Calculated properties

## Ga3La3Si2 [Cmcm, No. 63]
r²SCAN results
g(E_F): 0.58 per eV per atom

## C10H20N2NiS4 [P21/c, No. 14]
r²SCAN+rVV10 results
electron effective mass for density of states calculations: 12 mₑ
CB effective density of states at room temperature: 1e+21 per cm³
splitting between the lowest and second-lowest conduction bands: 0.00 eV
hole effective mass: 12 mₑ
valence band DOS mass: 10 mₑ
valence band effective density of states N_v at room temperature: 8e+20 per cm³

## CuAg2S2 [Immm, No. 71]
r²SCAN results
principal component of the electric field gradient at the sulfur site: -4.56 ×10²¹ V/m²
η of the EFG at S: 0.84
abs(C_Q) for S: 7.65 MHz
highest nuclear quadrupole resonance frequency of sulfur: 4.25 MHz

## filled skutterudite Fe4UP12
r²SCAN results
average atomic basin volume of uranium from Bader analysis: 18.0 Å3
average atomic basin volume of iron from Bader analysis: 9.8 Å3
average atomic basin volume of phosphorus from Bader analysis: 14.6 Å3

## TcLiKCl6 [P-31c, No. 163]
r²SCAN+rVV10 results
electron effective mass in the ab plane: 11 mₑ
conduction-band effective mass along c: 40 mₑ

## RhAg3Br2F6 [C2/m, No. 12]
r²SCAN results
saturation magnetisation μ_0M_s: 0.092 T
Fermi-level spin polarization: -37 %

## RbVO(PO4) [P212121]
r²SCAN+U results
abs(C_Q) for V: 8.30 MHz
highest nuclear quadrupole resonance frequency of vanadium: 1.77 MHz
principal component of the electric field gradient at the phosphorus site: 1.25 ×10²¹ V/m²
η of the EFG at P: 0.43

## AuHf2 [I4/mmm, No. 139]
r²SCAN results
C11: 233 GPa
C12: 79.9 GPa
C13: 120 GPa
C33: 191 GPa
C44: 90.1 GPa
C66: 54.2 GPa

## RhMnTa2 [P4/mmm, No. 123]
r²SCAN results
CIELAB lightness: 80
CIELAB a*: 0.00
b*: 0.00
chroma (C*_ab): 0.00

## Y2MgAl3 [P63/mmc]
r²SCAN results
orbital-resolved DOS at E_F for Y 4d (eV⁻¹ per Y atom): 1.22
orbital-resolved DOS at E_F for Al 3p (eV⁻¹ per Al atom): 0.33

## Ga2Rh5Fe [I4/mmm, No. 139]
r²SCAN results
real part of the dielectric constant at a wavelength of 633 nm: -6.5
Im(ε) at 633 nm: 30

## AcAgSe2O6 [R-3, No. 148]
r²SCAN results
electron effective mass for density of states calculations: 8.3 mₑ
CB effective density of states at room temperature: 6e+20 per cm³
splitting between the lowest and second-lowest conduction bands: 0.63 eV
hole effective mass: 8.5 mₑ
valence band DOS mass: 22 mₑ
valence band effective density of states N_v at room temperature: 2.5e+21 per cm³

## Nb4Fe3Si5 [Amm2]
r²SCAN results
product of resistivity and electron mean free path along the least favourable axis: 61.2 ×10⁻¹⁶ Ω m²

## La2CuAl [P21/m]
r²SCAN results
R at λ = 450 nm: 56 %
R at λ = 550 nm: 60 %
R at λ = 633 nm: 61 %
R at λ = 650 nm: 61 %

## NiAg3F6 [P21/c, No. 14]
r²SCAN+U shifted to the HSE06 gap results
calculated absorption onset relative to the band gap: 0.13 eV
photon energy hν at the 10 per micron onset of direct absorption: 1.73 eV
direct-transition absorption coefficient α(589 nm): 25 per μm
theoretical maximum power conversion efficiency of a 0.5 μm thick solar cell from direct absorption: 26.3 %

## ordered HgI1.5Cl0.5 [Pmm2, No. 25]
r²SCAN+rVV10 shifted to the HSE06 gap results
calculated absorption onset relative to the band gap: 0.13 eV
photon energy hν at the 10 per micron onset of direct absorption: 2.92 eV
direct-transition absorption coefficient α(589 nm): 2.0 per μm
theoretical maximum power conversion efficiency of a 0.5 μm thick solar cell from direct absorption: 21.7 %

## RbAg2YCl6 [R3]
r²SCAN+rVV10 results
mean Bader charge on rubidium atoms: 0.88 e
mean Bader charge on silver atoms: 0.62 e
mean Bader charge on yttrium atoms: 2.18 e
mean Bader charge on chlorine atoms: -0.72 e

## AlNiZrLi [F-43m, No. 216]
r²SCAN results
average atomic basin volume of lithium from Bader analysis: 3.0 Å3
average atomic basin volume of zirconium from Bader analysis: 15.6 Å3
average atomic basin volume of nickel from Bader analysis: 23.4 Å3
average atomic basin volume of aluminum from Bader analysis: 15.4 Å3

## IrRh4Ti5 [P4/mmm, No. 123]
r²SCAN results
R at λ = 450 nm: 51 %
R at λ = 550 nm: 49 %
R at λ = 633 nm: 54 %
R at λ = 650 nm: 54 %

## Be2Re [P63/mmc, No. 194]
r²SCAN results
C11: 508 GPa
C12: 119 GPa
C13: 133 GPa
C33: 506 GPa
C44: 190 GPa

## Ir2GaBiS6 [P21/m, No. 11]
HSE06 results
calculated E_g (direct): 1.98 eV
calculated band gap with SOC: 1.52 eV
calculated lowest direct bandgap including spin-orbit interaction: 1.64 eV

## α-AuSe
r²SCAN+rVV10 results
C44: 3.4 GPa
C55: 5.6 GPa
C66: 40.9 GPa
C15: 1.6 GPa
C25: 1.0 GPa
C35: -1.8 GPa

## SrRhCu2Ga4 [R-3m]
r²SCAN results
product of resistivity and electron mean free path along the least favourable axis: 273 ×10⁻¹⁶ Ω m²

## BeLa3SbS7 [P63, No. 173]
r²SCAN shifted to the HSE06 gap results
long-wavelength refractive index: 2.68
clamped-ion dielectric permittivity ε(∞): 7.18
optical constant n at 589 nm: 2.93
birefringence Δn at long wavelengths: 0.007
birefringence Δn at 589 nm: 0.013
photon energy hν at the 1 per micron onset of direct absorption: 2.59 eV

## Rh2NbTi3 [P4/mmm, No. 123]
r²SCAN results
unscreened free-carrier plasma energy ħω_p: 4.17 eV
smallest principal value of unscreened ħω_p: 2.53 eV
ħω of the lowest plasmon: 10.70 eV
−ε_1/ε_2 at 633 nm: 0.07
fraction of incident sunlight absorbed by an opaque specimen: 38 %
fraction of daylight transmitted by a 10-nm-thick film: 23 %

## Zn2Ti2SnO7 [Cmcm]
r²SCAN results
mean atomic volume: 13.6 Å^3/atom

## FrY(BH4)4 [I41/a]
HSE06 results
calculated energy band gap: 7.44 eV

## Rh7Ru5 [Cmmm, No. 65]
r²SCAN results
R at λ = 450 nm: 77 %
R at λ = 550 nm: 80 %
R at λ = 633 nm: 81 %
R at λ = 650 nm: 81 %

## Ga3Ag5Ba2 [P-4m2, No. 115]
r²SCAN results
interband imaginary permittivity ε″ at 0.5 eV: 49
interband imaginary permittivity ε″ at 0.75 eV: 51
interband imaginary permittivity ε″ at 1 eV: 40
interband imaginary permittivity ε″ at 1.25 eV: 29
interband imaginary permittivity ε″ at 1.5 eV: 28
interband imaginary permittivity ε″ at 2 eV: 15

## Dy4Ni13C4 [Cmmm]
r²SCAN results
real part of the dielectric constant at a wavelength of 633 nm: -1.2
Im(ε) at 633 nm: 20

## Ni2Ce3Si8 [Cmmm, No. 65]
r²SCAN results
number of 3p electrons per silicon atom in filled states: 2.7
occupied Si 3p band center relative to the Fermi level: -4.12 eV

## SrNb2O6 [Pbam]
r²SCAN results
modulus of elasticity in shear: 55.8 GPa
Young's modulus: 146 GPa
Poisson's ratio: 0.31
density ρ: 5.10 g/cc
bulk modulus B: 115 GPa
universal anisotropic index: 2.0
measured: SrNb2O6 (monoclinic, P21/c): density = 5.11 g/cm³ (298 K)